First-principles data

Formula, Space group, Functional, Volume-normalized absorption cross section of a small nanosphere in water (400–700 nm) [μm²/μm³], Volume-normalized absorption cross section of a small nanosphere in water (700–1350 nm) [μm²/μm³]
ZrCoRhSn, F-43m, r²SCAN, 8.1, 2.3
Ba2CuOsO6, I4/mmm, r²SCAN+U, 6.3, 0.72
MnFeAlSi, Pmmm, r²SCAN, 12, 5.1
La6Pt13Al4, Im-3m, r²SCAN, 17, 4.1
Sc4IrZn2Ga, R-3m, r²SCAN, 15, 6.2
SnIrSe3, P21/m, r²SCAN+rVV10, 11, 3.4
Pd4Cu2Au5, C2/m, r²SCAN, 20, 5.1
YRh2Bi2, Pmmn, r²SCAN, 16, 5.1